DFT results

Q: What does PBEsol give for Li2TaNbO6 (C2) (-1% uniaxial strain along [010]) (remark: doubtful)?
A: The hole mass (harmonic mean over directions) is 1.473 m_e.